Computed values

crystal; space group; case; functional; remark; result
orthorhombic AgC2N3; Pnma; tellurium atom occupying a silver lattice site (Te_Ag), substitution level 1/8; DFT (LDA); -; largest spin moment on one atom 0.415 μB
Ti2InGa; P4/mmm; -; DFT (LDA); doubtful: it includes the strain energy of another functional's geometry; formation energy -0.39 eV/atom